First-principles data

formula, space group, system, functional, calculated band gap [eV]
intermetallic Mg2YAg, "F-43m, cubic", -, hybrid DFT (HSE06), 0.00
V6PdPt, Pm-3, 1 + 1 superlattice, HSE12, 0.00
intermetallic HfAuGa, "F-43m, cubic", -, DFT (PBEsol), 0.57
potassium indium oxide KInO2, "P6_3/mmc, hexagonal", -, MGGAC, 3.18
ordered NaSr0.5Ca0.5Sb, "P-4m2, tetragonal", periodic 1/1 multilayer, r²SCAN+D3(BJ), 1.94
Sc2Hf4AsP, Amm2, 1 + 1 superlattice, MS0, 0.00
indium monobismuthide (InBi), "P2_1/m, monoclinic", periodic 2/2 multilayer, SCAN+rVV10, 0.00
intermetallic Os4Ga, "I4/m, tetragonal", -, DFT (r2SCAN), 0.00
As1 Mg2 P1 Sr1, "Cmme, orthorhombic", periodic 2/2 multilayer, TASK, 1.44
C1 Ga1 O1 Y1, "P6_3mc, hexagonal", -, HSE12s, 2.50
ytterbium palladium platinum antimonide Yb2PdPtSb2, "P-4m2, tetragonal", periodic 1/1 multilayer, HISS, 0.00
calcium indium sulfide Ca2In2S5, -, 2D sheet, r²SCAN+D3(BJ), 1.39